Simulation summary

Crystal, Symmetry, Functional, Result
tetragonal TiTaRh6, "P4/mmm, No. 123", DFT-r2SCAN, real part ε1 of the complex permittivity for 633 nm light 7.9; imaginary relative permittivity (2nk) at 633 nm 48
tetragonal Zr4RuPd, "P4/mmm, No. 123", DFT-r2SCAN, volume per atom 19.5 Å³ per atom
orthorhombic ScZnGa4, "Immm, No. 71", DFT-r2SCAN, average Bader volume per Sc atom 11.6 Å³; average Bader volume per Zn atom 15.9 Å³; average Bader volume per Ga atom 18.5 Å³
orthorhombic La5Sn2Ge, "Pbam, No. 55", DFT-r2SCAN, stiffness matrix element C44 34.0 GPa; stiffness matrix element C55 33.5 GPa; stiffness matrix element C66 23.5 GPa
tetragonal Ca2Rh3CuAs4, "P-4m2, No. 115", DFT-r2SCAN, volume per atom 18.0 Å³ per atom
monoclinic Ca3Ni2Ge4, "C2/m, No. 12", DFT-r2SCAN, plasma frequency 3.88 eV; rms electron group velocity at EF 5.51 ×10⁵ m/s; resistivity–mean free path product (ρλ) 19.3 ×10⁻¹⁶ Ω m²; plasma frequency along the direction where it is lowest 1.68 eV; largest principal plasma frequency 5.25 eV; resistivity scaling figure of merit ρλ for the best axis 11.1 ×10⁻¹⁶ Ω m²
orthorhombic TlMgIn2Br5, "Cmc21, No. 36", r²SCAN+rVV10, closest Mg–Br contact distance 2.61 angstrom; closest In–Br contact distance 2.95 angstrom; closest Tl–Br contact distance 3.13 angstrom
monoclinic VP4O12, "P21, No. 4", r²SCAN+U, volume per atom 14.5 Å³ per atom
tetragonal Sr2NiRh4Sn3, "P-4m2, No. 115", DFT-r2SCAN, nickel 3d occupation number per atom 8.8; centre of gravity of the occupied Ni 3d states with respect to the Fermi energy -1.53 eV; rhodium 4d occupation number per atom 8.6; centre of gravity of the occupied Rh 4d states with respect to the Fermi energy -2.27 eV; tin 5s occupation number per atom 1.5; centre of gravity of the occupied Sn 5s states with respect to the Fermi energy -7.85 eV
YZn3Ga2, Immm, DFT-r2SCAN, interband part of Im ε(ω) at a photon energy of 3 eV 19; interband part of Im ε(ω) at a photon energy of 5 eV 6.2
hexagonal Hf6ZnGa2, "P-62m, No. 189", DFT-r2SCAN, electronic DOS at the Fermi energy 0.77 per eV per atom
C12H12Cl4N2O2Pu, P-1, r²SCAN+rVV10, shear modulus 7.8 GPa; Young's modulus 20.4 GPa; transverse contraction ratio 0.31; ρ_calc 2.49 g/cc; bulk modulus under hydrostatic loading 15.9 GPa; universal anisotropy 4.3